Calculated properties

According to r²SCAN, MgHgZn3Te5 (space group Imm2) has a mean electron effective mass of 0.11 m_e.